Simulation summary

At the GFN1-xTB (tight binding) level, gallium phosphide (GaP) ((110) plane strained biaxially by +2%, remaining dimensions unchanged) shows a min. optical phonon freq. at Γ (imag. as negative) of 273.9 cm⁻¹.
According to LDA, C (R-3m) (-0.8% biaxial strain in the (0001) plane) has a min. optical phonon freq. at Γ (imag. as negative) of 30.59 cm⁻¹.
At the MACE-MPA-0 (machine-learned potential) level, CrMnO₃ (R3̄) shows a min. optical phonon freq. at Γ (imag. as negative) of 101.9 cm⁻¹.
At the PET-OMat-S (machine-learned potential) level, LaZn2 (P6/mmm) (+0.75% shear strain between [1-100] and [0001]) shows a min. optical phonon freq. at Γ (imag. as negative) of 110.3 cm⁻¹.
At the PET-OMAD-S (machine-learned potential) level, SnSiC₂ (R3m) (under biaxial strain of +1.6% in the (0001) plane) shows a min. optical phonon freq. at Γ (imag. as negative) of 167.2 cm⁻¹.
According to PET-OMAD-S (machine-learned potential), tantalum nitride (TaN) (P6₃/mmc) has a min. optical phonon freq. at Γ (imag. as negative) of 134.2 cm⁻¹.
At the GGA-PBEsol level, TaNbMoP3 (R3) shows a min. optical phonon freq. at Γ (imag. as negative) of 169.0 cm⁻¹.
According to SevenNet-0 (machine-learned potential), PdPtGeSi (Pm) has a min. optical phonon freq. at Γ (imag. as negative) of 21.81 cm⁻¹.
According to GGA-PBEsol, Al₆P₅N (P31m) ((0001) plane strained biaxially by +2.4%, remaining dimensions unchanged) has a min. optical phonon freq. at Γ (imag. as negative) of 115.0 cm⁻¹, a one-third of the trace of the high-frequency dielectric tensor of 8.563 and a zero-frequency electronic refractive index (directional average) of 2.926.
According to r²SCAN, TiSi₂O₆ (C2) (under biaxial strain of -1% in the (100) plane) has a min. optical phonon freq. at Γ (imag. as negative) of 90.74 cm⁻¹, a one-third of the trace of the high-frequency dielectric tensor of 2.800 and a zero-frequency electronic refractive index (directional average) of 1.673.
According to GFN1-xTB (tight binding), wurtzite InN (P63mc) (-2.25% biaxial strain in the (11-20) plane) has a min. optical phonon freq. at Γ (imag. as negative) of 65.83 cm⁻¹.
According to GGA-PBE, Ga₄Sb₃Bi (P4̄m2) has a min. optical phonon freq. at Γ (imag. as negative) of 36.36 cm⁻¹.